Computed values

- surface reaction SiCl4_ad → SiCl3_ad + Cl_ad on Si-terminated MoSi2(112) (tetragonal phase) in the presence of 7.3 coadsorbed N per nm², 1.24 nm² cell: RPBE//rev-vdW-DF2 (remark: the surface itself rearranges; the layer has a lower arrangement that the search missed; may include a further rebuilding of the surface; the reactant is unbound in this method, so this means little) reaction barrier measured from the adsorbed reactant 1.04 eV
- cyclo[CH(CH2CH3)CH2CH2CH2CH2CH2]* + * → cyclo[C(CH2CH3)CH2CH2CH2CH2CH2]* + H* over Mo(110): rev-vdW-DF2 (remark: this method missed its lab check) reaction barrier measured from the adsorbed reactant 0.98 eV, apparent activation barrier, referenced to the gas-phase reactant 0.16 eV
- AlH2F(ads) → AlHF(ads) + H(ads) on the Ru(0001) surface: r²SCAN+rVV10//rev-vdW-DF2 (remark: the same calculation in rev-vdW-DF2 missed its lab check) reaction barrier measured from the adsorbed reactant 0.08 eV, apparent activation barrier, referenced to the gas-phase reactant -3.94 eV
- reaction Al(acac)* → Al* + acac* on Al/Ni-terminated NiAl(110), acac: acetylacetonate: optB88-vdW//rev-vdW-DF2 (remark: the same calculation in rev-vdW-DF2 missed its lab check) reaction barrier measured from the adsorbed reactant 1.59 eV